formula	symmetry	case	functional	computed VBM–CBM gap [eV]
Sr₂InBi₅	I4/mmm	Fmmm input geometry	HSE	0.00